First-principles data

Crystal	Space group	System	Method	Calculated band gap [eV]
Y3Pt	Pnma	(001) surface, 12.9 Å film	HISS	0.00
hexagonal Mg4Rh2SnGe(11-20) slab	P-6m2, no. 187	6.6 Å film	HSE06	0.00
tetragonal BaSrBiF2(1 0 0) slab	I4mm, no. 107	8.2 Å film	HSE06	0.00
monoclinic Ba2HgAsSb(1 0 0) slab	P2_1/m, no. 11	15.3 Å film	SCAN	0.45
V2RhPd2	I4/mmm	(110) surface, 7.6 Å film	r2SCAN+SOC	0.00
orthorhombic Ti2ZnGe3(1 1 0) slab	Amm2, no. 38	7.7 Å film	r2SCAN	0.00
tetragonal CaCo2P2(1 0 0) slab	P4/nmm, no. 129	11.5 Å film	HSE06	0.00
tetragonal TaNbC2(0 0 1) slab	I4_1/amd, no. 141	6.7 Å film	HSE06	0.00
trigonal Y2Cu2GeSn(11-20) slab	P3m1, no. 156	6.5 Å film	HISS	0.00
tetragonal Ba2TaS2Se2(1 0 0) slab	I4/mmm, no. 139	4.8 Å film	HSE06	0.00
orthorhombic Cd4HgS4Se	Imm2, no. 44	-	r2SCAN	0.88
orthorhombic La2Al4SnSi3	Amm2, no. 38	-	HSE12s+SOC	0.00